DFT results

Q: What does PBEsol give for Tl₂TiF₆ (112̄0) (P3̄m1) (11.8 Å film)?
A: The ionization potential (IP) is 7.63 eV.

Task: estimate the LDA result for a free-standing 2D crystal of α-PbO (P4/nmm) (3 layers).
Answer: ionization potential (IP) 4.55 eV

Task: estimate the PET-OMAD-S (machine-learned potential) result for ScGeSi (F222).
Answer: cell volume per atom 18.0 Å3/atom

Q: What does PBE give for Mg₆S₃Te₂Se (101̄0) (P31m) (6.4 Å film)?
A: The average nearest-neighbour interatomic distance is 2.483 Å, the film thickness measured between the outermost atomic centers is 4.956 Å and the shortest interatomic distance is 2.380 Å.

Task: estimate the PBEsol result for Co₃Fe₂Ni (110) (Pmm2) (8.1 Å film).
Answer: average nearest-neighbour interatomic distance 2.411 Å, film thickness measured between the outermost atomic centers 6.169 Å and shortest interatomic distance 2.389 Å

Q: What does PBEsol give for MgSnN₂ (R3m)?
A: The theoretical electronic gap between occupied and empty levels is 0.000 eV.

Task: estimate the PBEsol result for LuGaO₃ (R3c).
Answer: static relative permittivity 15.4

Q: What does optB88-vdW give for ordered InP₀.₈Sb₀.₂ (100) (I4̄m2) (6.4 Å film)?
A: The EA is 4.72 eV.

Task: estimate the r2SCAN0 result for a neutral S vacancy (site 3 of 4) in W3S4Se2 (Cm) (27-atom cell).
Answer: theoretical largest energy gap near the Fermi level 1.883 eV and theoretical electronic gap between occupied and empty levels 1.883 eV

Task: estimate the PBE result for Bi substituting for Si in A15 Ta3Si (Pm-3n) (12.5% Bi).
Answer: unit-cell parameter a 5.160 Å, average distance from the dopant site to its 12 nearest neighbors 2.995 Å and relative variation of the volume per atom 2.167 %

Q: What does PBEsol give for alpha-TiPt?
A: The DOS near EF (about ±0.2 eV) is 1.014 states/eV per atom and the mean magnitude of the group velocity on the Fermi surface is 3.379 10⁵ m/s.

Task: estimate the r2SCAN result for PbCdSSe (P3m1).
Answer: formation energy from the elements -0.62 eV atom⁻¹